Calculated properties

Crystal	Space group	Method	Colour CIELAB (L*)	Colour CIELAB (a*)	Colour CIELAB (b*)	Colour CIELAB (C*)
Hf5SnSb2	I4/mcm	DFT-r2SCAN	74	3	4	5